Calculated properties

rearranged form of amorphous Al2O3 with F, one impact of a neutral 50 eV Ar atom, incident along the normal, on a line that passes 0.41 Å from Al 1.6 Å below the top and 1.94 Å from O 0.8 Å below the top, slab at 0 K, depths below the host's highest atom, negative above it; r2SCAN molecular dynamics (remark: one trajectory, not a mean; a learned potential made the glass); total kinetic energy of the slab atoms after 355 fs 10.46 eV; total kinetic energy of the slab atoms after 521.1 fs 6.74 eV
fluorinated monoclinic HfO₂(1̄11) at a coverage of 18.3 F nm⁻², one impact of a neutral 25 eV Ar atom, off-normal angle 55°, line of incidence missing F at 1.2 Å above the top by 1.85 Å and F at 0.9 Å above the top by 0.91 Å, substrate at 0 K, z measured downward from the highest host atom, z < 0 above; r2SCAN molecular dynamics (remark: the total energy wasn't well conserved; one trajectory, not a mean); total kinetic energy of the slab atoms after 165.5 fs 9.31 eV; total kinetic energy of the slab atoms after 207.5 fs 10.06 eV; total kinetic energy of the slab atoms after 249.5 fs 6.38 eV
bare (0001) face of Ru, one impact of a neutral 75 eV Ar atom, incident at 90° to the surface plane, undeflected path 0.77 and 1.30 Å from Ru atoms at the top and 2.0 Å below it, respectively, target temperature 0 K, depth increasing inward from the highest host atom; r2SCAN molecular dynamics (remark: one trajectory, not a mean); total kinetic energy of the slab atoms after 0.7 fs 0.00 eV; total kinetic energy of the slab atoms after 4.1 fs 0.00 eV; total kinetic energy of the slab atoms after 7.5 fs 0.00 eV; total kinetic energy of the slab atoms after 10.9 fs 0.00 eV; total kinetic energy of the slab atoms after 14.5 fs 0.15 eV; total kinetic energy of the slab atoms after 17.7 fs 5.21 eV
initially bare Si(100), with buckled dimers (p(2×2)), after adding 10.2 Cl per nm², one impact of a neutral 25 eV Xe atom, incident along the normal, on a line that passes 1.55 Å from Cl 0.7 Å below the top and 1.81 Å from Cl 1.9 Å below the top, slab at 0 K, depths below the host's highest atom, negative above it; r2SCAN molecular dynamics (remark: one trajectory, not a mean); total kinetic energy of the slab atoms after 74.1 fs 6.88 eV; total kinetic energy of the slab atoms after 159.6 fs 6.39 eV; total kinetic energy of the slab atoms after 321.6 fs 6.94 eV; total kinetic energy of the slab atoms after 474.6 fs 6.51 eV; total kinetic energy of the slab atoms after 582.6 fs 5.17 eV; total kinetic energy of the slab atoms after 624.6 fs 4.95 eV